Formula & Space group & Theory & Remark & Computed E_gap [eV] \\
\hline
CdCa2O2Cl2 & C2/m & hybrid DFT (HSE06) & - & 4.9 \\
silicon diphosphate & P63/m & GW (G0W0@r2SCAN) & - & 10.1 \\
Tl6Ti2O6S & Pmmn & G0W0 with spin-orbit coupling & - & 2.4 \\
PbSb2Te & R3m & hybrid DFT (HSE06) & without spin-orbit coupling & 0.2 \\
LiNa2Si3 & C2/c & hybrid DFT (HSE06) & - & 1.3 \\
InCl & Fm-3m & optB86b-vdW & - & 1.4 \\
InCa3O & Pm-3m & DFT (r2SCAN) & - & 0.0 \\
Si2Te & Cmcm & r2SCAN+rVV10 & without spin-orbit coupling & 0.0 \\
MgCs2H2F2 & I4/mmm & hybrid DFT (HSE06) & - & 4.7 \\
CsDyBi2Se5 & Pnma & hybrid DFT (HSE06) & 4f levels left out & 1.9 \\
FeWSi & F-43m & hybrid DFT (HSE06) & - & 0.6 \\
FeMn2O3 & Cmcm & r2SCAN+U & - & 0.4 \\